Calculated properties

[PBEsol] calcium metasilicate-walstromite, Si-site Sn (site 1 of 3), 1 in 6: substitution energy = 5.14 eV
[PBEsol] Sc2Pd8Te (space group #123), Sc-site Ta, 1 in 6: substitution energy = 1.38 eV
[rMS-RPBEl] Ti6PtSn2 (space group #189), Sn-site Pb, 1 in 6: substitution energy = 0.86 eV
[PBEsol] copper(II) selenide (space group #63), Se-site I (4-fold site), 1 in 18: substitution energy = 0.25 eV
[r2SCAN] Ta2MoCo9 (space group #123), Co-site Fe (site 3 of 4), 1 in 36: substitution energy = 0.57 eV
[r2SCAN+rVV10] WMoSTe3 (space group Cm), Sb substituting for Te (site 1 of 3), 1 in 12: substitution energy = 1.19 eV
[r2SCAN] Ta2NbW5 (space group #115), Nb-site Sc, 1 in 4: substitution energy = 1.23 eV
[PET-OMat-S (machine-learned potential)] HfTi2NbN4 (space group P4mm), Cr substituting for Ti (site 1 of 2), 1 in 8: substitution energy = 2.88 eV
[r2SCAN] TiTaSn4 (space group #140), Ti-site Hf, 1 in 4: substitution energy = 0.04 eV
[PBEsol] CaLaCuSSe2 (space group #63), Ca-site Bi, 1 in 6: substitution energy = 4.40 eV
[HSE06+D3(BJ)] ZrPtSe2Te2 (space group #156), Se-site As (next to 3 Zr), 1 in 8: substitution energy = 1.34 eV
[MACE-MPA-0 (machine-learned potential)] SrCaPb2Te4 (space group #10), Pb-site Bi (site 1 of 2), 1 in 8: substitution energy = 1.08 eV
[PBEsol] Ca2IrNi4Sb3 (space group C222), Ag substituting for Ni (site 3 of 3), 1 in 12: substitution energy = 0.77 eV
[r2SCAN] MgTi5N6 (space group C2/m), Mo substituting for Ti (site 3 of 3), 1 in 15: substitution energy = 3.01 eV
[OFR2] Hf2Zr2N3 (space group P-1), S substituting for N (next to 2 Hf and 4 Zr), 1 in 12 (remark: doubtful: it includes the strain energy of another functional's geometry): substitution energy = 2.35 eV
[PET-OMat-S (machine-learned potential)] eitelite Na2MgC2O6, C-site Ga, 1 in 8: substitution energy = 2.42 eV
[rev-vdW-DF2] Pt5Zn2Al (space group Pbam), Au substituting for Pt (next to 1 Al, 7 Pt and 4 Zn), 1 in 20 (remark: doubtful: it includes the strain energy of another functional's geometry): substitution energy = 0.29 eV
[r2SCAN+SOC] L1₂-ordered Pt3Ag, Ag-site Ir, 1 in 8: substitution energy = 0.07 eV
[vdW-DF-cx] CaZrIr4Si4 (space group #123), Ir-site Pt, 1 in 12 (remark: doubtful: it includes the strain energy of another functional's geometry): substitution energy = 0.09 eV
[r2SCAN+rVV10+SOC] α-TiCr2, Ti-site Lu, 1 in 8: substitution energy = 1.56 eV
[PET-OMAD-S (machine-learned potential)] YZr3N4 (space group #221), Zr-site Ta, 1 in 12: substitution energy = 1.73 eV
[rVV10] P2Se (space group #11), P-site S (next to 3 P), 1 in 16: substitution energy = 0.57 eV
[SCAN+rVV10] MgBeSi2As4 (space group #82), Si-site Sb (site 2 of 2), 1 in 16 (remark: doubtful: it includes the strain energy of another functional's geometry): substitution energy = 1.37 eV
[PBEsol] Sc2C (space group P-3m1), Si substituting for C, 1 in 9: substitution energy = 1.57 eV